First-principles data

Q: What does HISS give for a near-interface O dangling bond back-bonded to two Hf for amorphous HfO₂ on monolayer WSe₂ (1.4 Å from interface 2 on the amorphous HfO₂ side) (remark: one site in one model; shallow levels aren't counted)?
A: The equilibrium defect charge for any Fermi-level position within the band gap of monolayer WSe₂ is -1 e.